Computed values

Calculations on NbCo4Pt (space group F-43m) (+3% biaxial strain in the (001) plane) with DFT-PBEsol yield a theoretical density of 11.69 g cm⁻³, an average distance from each atom to its closest neighbor of 2.452 Å, a shortest Co nearest-neighbour distance of 2.330 Å, a maximum first-shell Co–neighbour separation r_max of 2.418 Å and a relative change in the (001) interplanar spacing of -2.550 %.

Calculations on SnCdLi2 (space group F-43m, no. 216) with DFT-PBEsol yield a heat of formation of -0.36 eV atom⁻¹.

With optPBE-vdW, we obtain for Co8MoWTi2 (space group P3m1, no. 156) a D(E) averaged from about 0.4 eV below to about 0.4 eV above EF of 1.495 states/eV per atom, an electron spin polarization in an energy window around EF of -17.93 % and a largest on-site spin moment of 1.040 Bohr magnetons.

Calculations on Pt8Ir (space group I4/mmm, no. 139) with SevenNet-0 (machine-learned potential) (remark: without LO-TO splitting) yield an ω_max(Γ) of 146 cm⁻¹.

With DFT (LDA), we obtain for AlGa3As3Sb (space group R3m, no. 160) (+1.2% isotropic strain within the (0001) plane) a theoretical band-gap energy of 0.00 eV.

Calculations on Ni2K2O3 (space group P43212, no. 96) with DFT (r2SCAN) yield a magnetic moment of 0.00 Bohr magnetons per atom.

Calculations on In2ScYN4 (space group I-4m2, no. 119) (at the lattice parameters of YScGa2N4) with HSE06+BSE yield a R(589 nm) of 22.90 % and a n(589 nm) of 2.836.

With hybrid DFT (HSE06), we obtain for YGeTaO6 (space group P-31c, no. 163) a theoretical smallest direct gap of 5.268 eV.

Calculations on Fe3GeO4 (space group I-42m, no. 121) (at the lattice parameters of Cu3GeO4) with hybrid DFT (HSE06) yield a magnetic moment of 1.31 Bohr magnetons per atom.

Calculations on C34H28N4 (space group C2/m, no. 12) with r2SCAN+D3(BJ) yield a maximum first-shell N–neighbour separation r_max of 1.154 Å.

Calculations on ψ-In2Au3 with DFT-PBEsol yield a volume per atom of 20.7 A^3/atom.

With B1WC, we obtain for SnHgLi2S2Se2 (space group Fmm2, no. 42) a theoretical smallest direct gap of 1.957 eV.

Calculations on AlAu2Li (space group Fm-3m, no. 225) with RPA@r2SCAN (remark: doubtful: it includes the strain energy of another functional's geometry) yield a heat of formation of -0.50 eV atom⁻¹.

With DFT-PBEsol, we obtain for HgPbBaO2Cl2 (space group Cm, no. 8) (at the lattice parameters of BaPbHgO2Br2) a vt (polycrystal) of 1.243 km s⁻¹ and a Debye temperature derived from elastic moduli of 142.4 K.

Calculations on SnCuAuTe3 (space group P21/m, no. 11) with SOGGA yield a heat of formation of -0.10 eV atom⁻¹.

Calculations on cubic SiP2 with HSEsol yield a D(E) averaged from about 0.4 eV below to about 0.4 eV above EF of 0.083 states/eV per atom.